First-principles data

B3PW91 gives ordered Zr0.5Ti0.5S2 in P-1 (remark: doubtful: it includes the strain energy of another functional's geometry) a formation energy referenced to the P21/c phases of TiS2 and ZrS2 of 17.20 meV/atom.